First-principles data

orthorhombic lithium indium diselenide
functional: r²SCAN+rVV10
computed VBM–CBM gap: 2.16 eV
experiment: band gap = 2.86 eV

indium monosulfide (InS), isolated sheet, +0.5% biaxial strain in its plane
functional: HSE06@PBE
computed VBM–CBM gap: 2.69 eV